DFT results

[PBE0] BaSiF6 (space group F-43m): formation energy = -3.69 eV per atom; vs expt.: BaSiF6 (R-3m): formation enthalpy = -2894 kJ/mol (298 K)
[r2SCAN+rVV10] BeLiN (space group No. 62): formation energy = -0.98 eV per atom
[r2SCAN meta-GGA] Al3Hf2Ni (space group No. 166): bulk modulus K = 141 GPa
[r2SCAN+rVV10] Rb4BaU3O12 (space group R-3m): volume = 17.4 Å^3/atom
[PBE+U] CrF6K2Mg (space group No. 123): computed smallest valence-to-conduction band separation at the same k-point = 2.32 eV
[r2SCAN meta-GGA] GeMnOsV (space group No. 216): crystallographic density D_x = 11.19 g/cm3, energy relative to competing phases = 31 meV/atom, cohesive energy E_c = 5.20 eV per atom, electronic density of states at the Fermi level N(E_F) = 0.64 per eV per atom
[r2SCAN+U] F7Fe2Mg (space group No. 1): formation energy = -2.92 eV per atom
[r2SCAN+U] CoCsKO3 (space group No. 40): computed smallest valence-to-conduction band separation at the same k-point = 1.86 eV